{"compound": "HCOOH adsorbed on amorphous HfO2 with 6.7 OH per nm²", "system": "coverage 0.84 per nm², reacted: split into CHO2 (on Hf) and H (on O), 1 O-H bond opened", "method": "r2SCAN+rVV10", "remark": "not checked against measurements; one small patch, and a learned potential made the glass; other products may be lower", "reactive adsorption energy from the gas (negative if exothermic) [eV]": -1.41}
{"compound": "saddle point for H migration into the Ru(10-10) surface", "system": "θ_H = 1.4 atoms/nm², between the lowest surface minimum and the lowest subsurface minimum at depth ≤ 2.15 Å", "method": "rev-vdW-DF2", "ν_⊥(H) (lower of two modes perpendicular to the path, fixed host) [cm⁻¹]": 1590, "higher of the two H vibrational frequencies perpendicular to the path (host atoms fixed) [cm⁻¹]": 1652}
{"compound": "gas-phase reaction SiI3N(C(CH3)(NCH(CH3)2))(CH(CH3)2) → SiI3NHCH(CH3)2 + CH3CH(CH3)NCCH2", "method": "RPBE//PBE0-D3(BJ)", "remark": "not checked against measurements", "molar reaction enthalpy at 298 K [kJ mol⁻¹]": 59.1}
{"compound": "gaseous TaCl3(OAc)", "system": "name: (acetato)trichlorotantalum", "method": "ωB97M-V//ωB97X-D3(BJ)", "remark": "not checked against measurements", "adiabatic ionization energy [eV]": 6.82}
{"compound": "amorphous mixed oxide of indium, gallium and zinc in the atomic proportions 2:1:3", "system": "Ga atom (bonded to 4 O; 3.16 Å from the defect) at interstitial H (charge -1; as H on metal; nearest metals Zn at 1.6 Å, Zn at 1.9 Å, Zn at 2.8 Å, Zn at 3.0 Å and In at 3.1 Å)", "method": "LAK on r2SCAN geometries", "remark": "such values missed their lab check; a learned potential made the glass; the structure isn't a minimum in HSE06; usually not the lowest form at this charge; the sign means little, as η is near 1", "C_Q(⁷¹Ga) [MHz]": 6.6}
{"compound": "rhombohedral barium titanate", "system": "boron replacing oxygen, growth conditions chosen to minimise the dopant's formation energy, chemical potentials of -0.75 eV (B) and -4.62 eV (O) referenced to the elements", "method": "r2SCAN with HSE06 band edges", "remark": "an unsure finite-size correction; not checked against measurements", "formation energy (charge +5, Fermi level at VBM) [eV]": -13.05, "defect formation energy at mid-gap [eV]": -3.15}
{"compound": "CH2CH2CH2CH2CH2CH2CHCH ring adsorbed on Al/Ir-terminated IrAl(110)", "method": "detailed balance with unit sticking on rev-vdW-DF2", "remark": "this method missed its lab check on binding energies", "log10(k_d/s⁻¹) for desorption at 200 °C": 1.8, "log10(k_d/s⁻¹) for desorption at 300 °C": 4.7, "log10(k_d/s⁻¹) for desorption at 400 °C": 6.6}
{"compound": "bare (001) face of TiSi2 in the C54 structure (Strukturbericht notation)", "system": "reaction Hf(NMe2)4 → C8H23HfN4* + H* (by C-H scission; Hf(NMe2)4 = tetrakis(dimethylamido)hafnium) at a full inhibitor layer of butylphosphonic acid (bound by BuPO3H2 → PC4H10O3* + H*; 3.8 per nm²), 1.57 nm² periodic slab model", "method": "rev-vdW-DF2//r2SCAN+rVV10", "remark": "not checked against measurements; an unconfirmed saddle; the slab has a lower form", "E_TS relative to the separated reactants [eV]": 1.04, "ΔE‡ (from the adsorbed state) [eV]": 1.77, "transition-state destabilization by the inhibitor (positive if raised), inhibited minus uninhibited surface at their respective best sites [eV]": 3.30}